MS0 gives F1 H2 K1 Na2 (space group No. 38) an energy of mixing from K3H2F and Na3H2F in the I4/mmm structure of 51.51 meV/atom.